| Compound | Functional | Reaction energy ΔE for the diffusion step [eV] | Activation barrier E_a for the diffusion jump [eV] |
|---|---|---|---|
| Na hopping along Si⁰-Si²⁺-O at a Si(001)/SiO2 interface, model A (entry 11: Si-Si 2.33 Å, Si-O-Si 138°) at +5.5% strain | PET-MAD (a learned potential) | -1.29 | 0.303 |
| elementary boron diffusion step at +7.0% applied strain via Ge–N–Si²⁺ across site 14 in model A of the Si(001)–SiO2 boundary (substitutional Ge and N at Si²⁺ and O positions respectively, 142° Si–O–Si angle) | HSE06 (VASP, on relaxed structures) | 0.549 | 2.22 |
| boron migrating across the O–Si(IV)–O unit around site 13 (120° and 151° Si–O–Si bridges) in SiO2 glass with a single oxygen vacancy | r2SCAN (VASP, on a learned potential's structure) | -0.502 | 2.41 |
| O hopping along O-Si⁴⁺-O at a Si(110)/SiO2 interface, model G (around 18: Si-O-Si 137° and 153°) at -0.1% strain | PET-MAD (a learned potential) | 0.552 | 0.848 |
| P hopping along O-Ge(for Si⁴⁺)-O at a Si(001)/SiO2 interface, model A (around 20: Si-O-Si 144° and 132°) | PET-MAD (a learned potential) | -0.642 | 1.40 |
| Pt hopping along Si⁴⁺-O-Si⁴⁺ in amorphous SiO2, model A (across 6: Si-O-Si 126°) at -4.0% strain | PET-MAD (a learned potential) | -0.742 | 0.873 |
| O hopping along NH(for O)-Si⁴⁺-CH2(for O) in amorphous SiO2, model D (around 18: Si-O-Si 116° and 148°) | HSE | -1.22 | 3.84 |